Sn2HfS3Se3 in No. 156, arsenic on the sulfur site (As_S) (site 2 of 3), sublattice concentration 1/12 | rev-vdW-DF2 (remark: doubtful) | total magnetization of the cell: 0.334 μ_B | largest single-site spin moment (m_max): 0.055 μ_B
chalcopyrite CGSe in No. 122, molybdenum on the gallium site (Mo_Ga), 12.5% Mo substitution | DFT-PBEsol | total magnetization of the cell: 1.074 μ_B | largest single-site spin moment (m_max): 0.749 μ_B
MnFeSi in P3m1, neutral Mn-on-Fe antisite (next to 2 Mn and 6 Si), 36-atom cell | DFT-r2SCAN (remark: not the ground state; doubtful) | total magnetization of the cell: 11 μ_B | largest single-site spin moment (m_max): 2.817 μ_B
NpNa3O4 in No. 69, fluorine on the oxygen site (F_O) (site 2 of 3), sublattice concentration 1/16 | PBEsol+SOC (remark: doubtful: the moment doesn't fit the electron count, so bands are partly filled on this k-mesh) | total magnetization of the cell: 7.509 μ_B | largest single-site spin moment (m_max): 2.083 μ_B | magnitude of the largest atomic orbital magnetic moment: 1.627 μ_B
delafossite CuLaO2 in No. 166, vanadium on the copper site, sublattice concentration 1/8 | PBEsol+SOC | total magnetization of the cell: 2 μ_B | magnitude of the largest atomic orbital magnetic moment: 0.010 μ_B
Al2BP2As in No. 156, neutral boron vacancy (V_B), supercell size: 54 atoms | r²SCAN+D3(BJ)-ATM | total magnetization of the cell: 1 μ_B | largest single-site spin moment (m_max): 0.094 μ_B
Al2InBP4 in No. 8, neutral phosphorus vacancy (V_P) (site 3 of 4), supercell size: 32 atoms | DFT-r2SCAN (remark: doubtful) | total magnetization of the cell: 1.002 μ_B
plumbous iodide, silver on the lead site (Ag_Pb) in a sheet, sublattice concentration 1/12 | DFT-HSE06 | total magnetization of the cell: 1 μ_B
C15b Ni4PrMg, neutral magnesium on the nickel site (Mg_Ni), supercell size: 24 atoms | mBEEF | total magnetization of the cell: 6.68 μ_B | largest single-site spin moment (m_max): 2.028 μ_B
AlGa4P3As2 in No. 160, cadmium on the gallium site (Cd_Ga) (site 1 of 4), sublattice concentration 1/16 | WC (remark: doubtful: the moment doesn't fit the electron count, so bands are partly filled on this k-mesh) | total magnetization of the cell: 0.556 μ_B | largest single-site spin moment (m_max): 0.061 μ_B
scheelite-type barium tungsten oxide in No. 88, lutetium on the barium site (Lu_Ba), sublattice concentration 1/4 | DFT-HSE06 (remark: doubtful) | total magnetization of the cell: 1 μ_B
thortveitite-type In2Ge2O7 in C2/m, Mo substituting for In, 1 in 6 | DFT-r2SCAN | total magnetization of the cell: 3 μ_B | largest single-site spin moment (m_max): 1.939 μ_B